Simulation summary

Crystal	Space group	Case	Functional	Remark	Result
NbWMo2S8	#156	-	optB88-vdW	doubtful: it includes the strain energy of another functional's geometry	formation energy -1.1 eV/atom
CoMnBr4	-	two-dimensional structure	PBEsol	-	largest spin moment on one atom 4.281 μB